DFT results

## amorphous phase of InGaZnO4 (270 K/ps quench), O atom (bonded to 1 In, 1 Ga and 2 Zn; 3.98 Å from the defect) at interstitial H (charge -1; as H on metal; nearest metals Zn at 1.6 Å, In at 2.1 Å, Ga at 2.3 Å, Ga at 2.9 Å and Ga at 3.0 Å)
r²SCAN results
remark: such values missed their lab check; a learned potential made the glass; usually not the lowest form at this charge
C_Q (e²qQ/h) of ¹⁷O: 1.85 MHz
ηQ: 0.66